First-principles data

With PBEsol on HSE06 geometries, we obtain for the Cu_Si defect in α-quartz SiO2 (space group P3221) (q = -2, S = 1/2, approximately C2 symmetry) a total copper spin population of 0.67 electrons, a total oxygen spin population of 0.31 electrons and a total silicon spin population of 0.02 electrons.